Simulation summary

1. VMoP2 [P-3m1], (10-10) surface, 5.4 Å film: AM05 density of states within about 0.2 eV of the Fermi level 0.684 states/eV per atom
2. Co2Fe(001) [C2/m], 4.0 Å film: PBEsol magnetic moment 2.11 μB per atom
3. InTeS2 [R-3m], (10-10) surface, 6.5 Å film: LDA (remark: doubtful) density of states within about 0.2 eV of the Fermi level 0.290 states/eV per atom
4. As3BGaIn3P2 [C2]: SG4 (remark: doubtful: it includes the strain energy of another functional's geometry) energy of mixing from In3Ga2P2As3 and In3B2P2As3 in the Imm2 structure -15.54 meV/atom
5. As2Ga5N2P(11-20) [R3m], 7.3 Å film: HSEsol calculated band gap 1.63 eV
6. HfS2SeTaTe5Ti2 [Pm]: r²SCAN+D3(BJ) volume 25.8 Å³ per atom
7. CdO8Sc4Zn [F-43m], neutral antisite zinc on the scandium sublattice, 28-atom cell: HISS calculated widest gap near the Fermi level 4.413 eV, calculated gap between filled and empty levels 0.084 eV, net spin moment of the cell 1 μB, largest spin moment on one atom 0.260 μB
8. Br6CaLiMgNa [R3]: HSE06 formation energy -1.85 eV per atom
9. KO3Ru [R-3m]: AM05 calculated band gap 0.00 eV
10. AgGaSr2(110) [P4/mmm], 8.1 Å film: AM05 (remark: doubtful: it includes the strain energy of another functional's geometry) surface energy 0.65 J/m²
11. CrN6Ti5 [C2/m]: HSE06 (remark: not the ground state) density of states within about 0.4 eV of the Fermi level 0.262 states/eV per atom, spin polarisation near the Fermi level -6.59 %, largest spin moment on one atom 2.420 μB
12. GaNiPtSc(11-20) [P6_3mc], 10.4 Å film: SOGGA work function 4.25 eV
13. S2Sc6Se3Si [C2/m], substitutional titanium on the scandium site (site 2 of 2), 1 in 18: MACE-MPA-0 (machine-learned potential) substitution energy 1.20 eV
14. IrPtSn4(101) [P4/mmm], 14.8 Å film: HSEsol calculated band gap 0.00 eV
15. SeTeZr, neutral vacant selenium site in a sheet, 36-atom cell: r²SCAN height between the outermost atoms 3.765 Å, mean outward shift of the defect site's first shell of neighbours 0.433 Å, largest shift of a host atom 0.447 Å
16. Ir5Mo(110) [C2/m], 10.4 Å film: MS-PBEl density of states within about 0.2 eV of the Fermi level 1.028 states/eV per atom